Simulation summary

Sr2AuZn4Ge3 [P-4m2]
functional: r2SCAN
elastic constant (C11): 113 GPa
elastic constant (C12): 32.8 GPa
elastic constant (C13): 51.5 GPa
elastic constant (C33): 119 GPa
elastic constant (C44): 28.3 GPa
elastic constant (C66): 30.8 GPa

V2MnPd9 [P4/mmm]
functional: r2SCAN
bulk modulus: 174 GPa

La8CoIrAu2 [P2/m]
functional: r2SCAN
calculated band gap with spin-orbit coupling: 0.00 eV

YbHg2 [P6/mmm]
functional: r2SCAN
states at the Fermi level per eV per atom of its element (Yb 5d): 0.71
states at the Fermi level per eV per atom of its element (Yb 4f): 0.91
states at the Fermi level per eV per atom of its element (Hg 5d): 0.013

CrNp2Cl8 [C2/m]
functional: HSE06
calculated least direct gap: 2.80 eV

K2TbDyTe4 [P2/m]
functional: r2SCAN+rVV10
mean electron effective mass: 0.48 electron masses

RbSnSe2S [P-1]
functional: r2SCAN+rVV10
elastic constant (C11): 68.7 GPa
elastic constant (C12): 8.7 GPa
elastic constant (C13): 27.6 GPa
elastic constant (C22): 20.5 GPa
elastic constant (C23): 15.6 GPa
elastic constant (C33): 46.7 GPa

Sc6AgIn3 [P21/m]
functional: r2SCAN
electrons per atom (filled shells, In 5p): 2.7
band centre from the Fermi level (filled shells, In 5p): -2.24 eV

TlCaCl3 [Cmcm]
functional: r2SCAN+rVV10 shifted to the HSE06 gap
refractive index at 589 nm (along a): 1.92
refractive index at 589 nm (along b): 1.92
refractive index at 589 nm (along c): 1.91

MnNiPtAl [F-43m]
functional: r2SCAN
unscreened plasma energy of free electrons: 6.72 eV
lowest plasmon: 17.41 eV
plasmonic quality −ε1/ε2 at 633 nm: 0.12
sunlight absorbed by an opaque piece: 39 %
daylight through a 10 nm film: 38 %
mean interband ε2 from 800 to 2500 nm: 11

Ti2RuIr [P4/mmm]
functional: r2SCAN
volume: 15 Å³ per atom

Na5InCl6 [C2/m]
functional: r2SCAN+rVV10
formation energy: -1.9 eV per atom

Nb6MoRh [Pm-3]
functional: r2SCAN
interband ε2 (3 eV): 20
interband ε2 (5 eV): 14

BaBi(SeO3)2Cl [Cmc21]
functional: r2SCAN
hydrostatic bulk modulus: 50.6 GPa

CoCr2SeS3 [Imm2]
functional: r2SCAN
bulk modulus: 88 GPa

Cu3GaCr8Se16 [R3m]
functional: r2SCAN
nearest neighbours (Cu–Se): 2.38 Å
nearest neighbours (Ga–Se): 2.43 Å
nearest neighbours (Cr–Se): 2.50 Å

CsCaBiCl6 [P312]
functional: r2SCAN+rVV10
quadrupole coupling size (Ca): 0.131 MHz
highest NQR line (Ca): 0.028 MHz
field gradient Vzz (Bi): 0.011 ×10²¹ V/m²
field gradient's asymmetry (Bi): 0.00
quadrupole coupling size (Bi): 0.110 MHz
highest NQR line (Bi): 0.018 MHz

Bi2SnS4 [C2/m]
functional: r2SCAN shifted to the HSE06 gap + SOC
refractive index at long wavelengths: 3.90
electronic permittivity: 15.2
refractive index at 589 nm: 3.98
birefringence at long wavelengths: 0.362
birefringence at 589 nm: 0.580
onset of direct absorption at 1 per μm: 0.64 eV

MnGa2S4 [I-42m]
functional: r2SCAN
mean spins with what they induce (Mn): 5 μB

NiFeO3 [R3]
functional: HSE06
sizes of the largest moments within atomic spheres (Fe): 3.92 μB
sizes of the largest moments within atomic spheres (Ni): 1.67 μB

Fe5Al6 [Immm]
functional: r2SCAN
formation energy: -0.2 eV per atom

RbK2US4 [P2/m]
functional: HSE06
calculated band gap: 2.2 eV

Y2Pd2Cu15 [R-3m]
functional: r2SCAN
permittivity at 633 nm (ε1): -6.2
permittivity at 633 nm (ε2): 15

Mg2TiIr5Si2 [P4/mbm]
functional: r2SCAN
volume: 15 Å³ per atom

Zr2IrAl3 [P63/mmc]
functional: r2SCAN
unscreened plasma energy of free electrons: 3.15 eV
least unscreened plasma energy over polarisations: 2.21 eV
lowest plasmon: 18.11 eV
sunlight absorbed by an opaque piece: 46 %
daylight through a 10 nm film: 25 %
width of hyperbolic range: 0.00 eV

CaCu5-type LaCu5
functional: r2SCAN
width of hyperbolic range: 0.00 eV
mean interband ε2 from 800 to 2500 nm: 42

Y3Pd3Cu [Imm2]
functional: r2SCAN
plasma frequency: 3.59 eV
rms Fermi velocity: 4.83 ×10⁵ m/s
resistivity times mean free path: 19.3 ×10⁻¹⁶ Ω m²
lowest plasma frequency: 3.18 eV
highest plasma frequency: 3.87 eV
resistivity times mean free path along best axis: 17.2 ×10⁻¹⁶ Ω m²

Ba7Bi2AsO2 [I4/mmm]
functional: r2SCAN+rVV10
interband ε2 (3 eV): 8.5
interband ε2 (5 eV): 5.8

Fe4CoGa2 [R-3m]
functional: r2SCAN
formation energy: -0.1 eV per atom

DyRh3B2 [P6/mmm]
functional: r2SCAN
nearest neighbours (Rh–B): 2.20 Å
nearest neighbours (Dy–B): 3.11 Å

BaSr2As4 [Fdd2]
functional: r2SCAN+rVV10
bulk over shear modulus: 1.69
longitudinal sound speed: 3.83 km/s
transverse sound speed: 2.20 km/s
mean sound speed: 2.45 km/s
Debye temperature: 235 K
minimum lattice thermal conductivity: 0.48 W/(m K)

Y3AmS6 [P21/m]
functional: r2SCAN
energy above hull: 16 meV/atom
cohesive energy: 5.53 eV/atom
density: 4.94 g/cm³
formation energy with spin-orbit coupling: -2.304 eV/atom